Calculated properties

Compound & Space group & Method & Remark & Mixing energy relative to Ge and As in the Pm$\bar{3}$m structure [meV per atom] \\
\hline
cubic GeAs$_{3}$ & Im$\bar{3}$m, No. 229 & MACE-MPA-0 (machine-learned potential) & doubtful: the cell and its end members may not have kept one structure & -33.77 \\